## β-Si3N4(0001) terminated by 6.0 NH2 and 6.0 NH per nm², dosed with 2.7 HCl per nm², one impact of a neutral 50 eV Ar atom, incident along the normal, on a line that passes 1.67 Å from Cl 1.9 Å above the top and 1.51 Å from H 0.5 Å above the top, slab at 0 K
r2SCAN+rVV10 on r2SCAN geometries results
remark: not checked against measurements; a longer run might end differently; one trajectory, not a mean
ΔE_final of the relaxed Ar-holding slab and everything that left it, at rest, relative to the untouched slab plus free Ar: 11.97 eV

## AlH(CH3)2I* → Al(CH3)2I* + H* on η2-CuAl(001) (Al/Cu-terminated, axis convention b < c < a)
harmonic transition-state theory on rev-vdW-DF2 results
remark: this method missed its lab check on barriers; the barrier may be too low, as DFT didn't follow the whole path
log₁₀ of the forward rate constant kf (s⁻¹) at 200 °C: 4.0
log₁₀ of the forward rate constant kf (s⁻¹) at 300 °C: 5.4
log₁₀ of the forward rate constant kf (s⁻¹) at 400 °C: 6.4
log10 of the backward rate constant in site⁻¹ s⁻¹ at 300 °C and unit coverages: 5.8